rock salt TaC, ε_biax = -0.8% in the (001) plane | r²SCAN (remark: without LO-TO splitting) | highest Γ-point phonon frequency 562 1/cm
CuZr (space group No. 221) | MACE-MPA-0 (machine-learned potential) (remark: without LO-TO splitting) | highest Γ-point phonon frequency 133 1/cm
In4GaP2Sb3 (space group No. 5) | PET-OMat-S (machine-learned potential) (remark: without LO-TO splitting) | highest Γ-point phonon frequency 180 1/cm
YNi2Zn (space group Pmma) | PET-OMat-S (machine-learned potential) (remark: without LO-TO splitting) | highest Γ-point phonon frequency 291 1/cm
Ti4MnCu (space group No. 123) | PET-OMat-S (machine-learned potential) (remark: without LO-TO splitting) | highest Γ-point phonon frequency 291 1/cm
CaZrSeO6 (space group P312) | GGA-PBEsol (remark: without LO-TO splitting) | highest Γ-point phonon frequency 673 1/cm
Sc2CS (space group P-4m2) | PET-OMat-S (machine-learned potential) (remark: without LO-TO splitting) | highest Γ-point phonon frequency 558 1/cm
Ni2Rh2Al5Si3 (space group Fmm2) | PET-OMat-S (machine-learned potential) (remark: without LO-TO splitting) | highest Γ-point phonon frequency 373 1/cm